La3PS2 (space group Immm) | SevenNet-l3i5 (machine-learned potential) | volume per atom: 26.2 Å³/atom
K-Na-Ca-Sn compound KNaCaSn (space group No. 216) | LC-ωPBE | calculated direct band gap: 5.523 eV